[r2SCAN+U shifted to the HSE06 gap] Cl7Li3Mn2 (space group Cmc2_1, orthorhombic): photon energy at which the direct absorption coefficient reaches 1 μm⁻¹ = 5.66 eV, calculated absorption onset energy minus bandgap = 0.16 eV, photon energy at which the direct absorption coefficient reaches 10 μm⁻¹ = 5.81 eV, optical absorption coefficient for vertical transitions at a wavelength of 589 nm = 0.00 per μm, η_max of an ideal 0.5 μm thick solar cell (direct transitions only) = 0.0 %
[r2SCAN shifted to the HSE06 gap] Cs2KNp3O12 (space group R-3m, rhombohedral): photon energy at which the direct absorption coefficient reaches 1 μm⁻¹ = 3.20 eV, calculated absorption onset energy minus bandgap = 0.45 eV, photon energy at which the direct absorption coefficient reaches 10 μm⁻¹ = 3.37 eV, optical absorption coefficient for vertical transitions at a wavelength of 589 nm = 0.00 per μm, η_max of an ideal 0.5 μm thick solar cell (direct transitions only) = 3.3 %
[HSE06] C6H6IN (space group P3_2, trigonal): calculated minimum vertical gap between the valence and conduction bands = 4.25 eV, calculated E_g^SOC = 4.01 eV, calculated minimum direct band gap with spin-orbit coupling = 4.22 eV
[r²SCAN] Al5Ca2Ga3 (space group Ibam, orthorhombic): volume per atom = 20.2 Å3/atom
[HSE06] NaS2Sm (space group R-3m, rhombohedral) (remark: 4f levels left out): calculated minimum vertical gap between the valence and conduction bands = 3.85 eV
[r2SCAN+rVV10 shifted to the HSE06 gap] H10N6P2S (space group P2_1/c, monoclinic): n (λ = 589 nm, E at 14° to c) = 1.75, refractive index n_b at 589 nm = 1.79, refractive index n at 31° from [100] (λ = 589 nm) = 1.79
[r2SCAN+rVV10] C6H14N8NiO2 (space group P2_1/c, monoclinic): average electron effective mass = 2.00 mₑ
[r²SCAN] Fe2Sc3Zn (space group P4/mmm, tetragonal): resistivity–mean free path product along the worst axis = 22.3 ×10⁻¹⁶ Ω m², transport spin polarization = 61 %
[r2SCAN+rVV10] Br5SrTlZn (space group C2/c, monoclinic): ΔE_f = -1.48 eV atom⁻¹
[r²SCAN] Ni9Sn2V (space group P4/mmm, tetragonal): compression modulus = 201 GPa
[r²SCAN] Pt3Ta5 (space group Cmmm, orthorhombic): ΔE_f = -0.49 eV atom⁻¹
[r²SCAN] CrGa2Ta6 (space group P-62m, hexagonal): 5d-projected electron count per Ta site in the occupied bands = 4.0, band center ε_5d − E_F of occupied Ta states = -2.07 eV, 3d-projected electron count per Cr site in the occupied bands = 5.2, band center ε_3d − E_F of occupied Cr states = -1.90 eV, 4s-projected electron count per Ga site in the occupied bands = 1.1, band center ε_4s − E_F of occupied Ga states = -7.21 eV
[r2SCAN+U+rVV10] Cl7K3Mn2 (space group I4/mmm, tetragonal): 3p-projected electron count per K site in the occupied bands = 6.0, band center ε_3p − E_VBM of occupied K states = -12.14 eV, 3d-projected electron count per Mn site in the occupied bands = 5.2, band center ε_3d − E_VBM of occupied Mn states = -2.52 eV, 3p-projected electron count per Cl site in the occupied bands = 5.7, band center ε_3p − E_VBM of occupied Cl states = -1.97 eV
[r2SCAN+rVV10 shifted to the HSE06 gap] AsNaSe3Zn (space group P2_1/m, monoclinic): calculated absorption onset energy minus bandgap = 0.28 eV, photon energy at which the direct absorption coefficient reaches 10 μm⁻¹ = 2.30 eV, optical absorption coefficient for vertical transitions at a wavelength of 589 nm = 2.3 per μm, η_max of an ideal 0.5 μm thick solar cell (direct transitions only) = 18.6 %
[r2SCAN+rVV10] CaCl2·H2O (space group Pnma, orthorhombic): hole effective mass along the a axis = 1.1 mₑ, hole effective mass along [010] = 3.9 mₑ, hole effective mass along the c axis = 5.1 mₑ
[r²SCAN] Pt2SrY (space group Pmn2_1, orthorhombic): N(E_F) with SOC = 0.39 per eV per atom
[r2SCAN+rVV10] Br3Cl6Cs3Sb2 (space group P-3m1, trigonal): mean Bader effective charge Q_B of Cs = 0.88 e, mean Bader effective charge Q_B of Sb = 1.59 e, mean Bader effective charge Q_B of Br = -0.65 e, mean Bader effective charge Q_B of Cl = -0.64 e
[r²SCAN] Ni8Pt2Zn (space group C2/m, monoclinic): volume per atom = 11.7 Å3/atom
[r2SCAN+rVV10] AuBrFr2 (space group R-3m, rhombohedral): volume per atom = 48.7 Å3/atom
[r2SCAN+rVV10] Ba2KLaS4 (space group P2/m, monoclinic): conduction-band density-of-states effective mass = 0.71 mₑ, effective conduction band density of states (300 K) = 1.5e+19 per cm³, splitting between the lowest and second-lowest conduction bands = 1.53 eV, valence-band hole effective mass = 1.4 mₑ, effective hole mass for density of states calculations = 1.5 mₑ, VB effective density of states at 300 K = 4.8e+19 per cm³
[r²SCAN] K4RuH6 (space group R-3c): m_e* (∥ ab) = 0.63 mₑ, effective electron mass in the c direction = 0.47 mₑ
[r²SCAN] Pd2SbTe (space group P-6m2, hexagonal): magnitude of C_Q(Sb) = 135 MHz, highest Sb NQR frequency = 40.5 MHz, V_zz at the Te nucleus = 2.80 ×10²¹ V/m², asymmetry parameter of the electric field gradient at Te = 0.00
[r²SCAN] Co2Hf4In4Sn (space group P2/m, monoclinic): ⟨V_Bader⟩(Hf) = 15.7 Å³, ⟨V_Bader⟩(Co) = 16.6 Å³, ⟨V_Bader⟩(In) = 24.1 Å³, ⟨V_Bader⟩(Sn) = 26.0 Å³
[r²SCAN] AlMn2Ni9 (space group P4/mmm, tetragonal): shear modulus μ = 98.5 GPa, Young's modulus of elasticity = 252 GPa, Poisson's ratio = 0.28, volumetric mass density = 8.30 g/cc, bulk modulus = 191 GPa, universal anisotropy index (5G_V/G_R + K_V/K_R − 6) = 1.2